{"compound": "ScGaN2", "space_group": "P4/mmm", "method": "PBE0", "remark": "doubtful: it includes the strain energy of another functional's geometry", "alloy formation enthalpy from the Fm-3m parent compounds ScN and GaN [meV per atom]": 95.84}
{"compound": "ScGa3N4", "space_group": "Pm-3m", "method": "r2SCAN meta-GGA", "alloy formation enthalpy from the Fm-3m parent compounds ScN and GaN [meV per atom]": 84.06}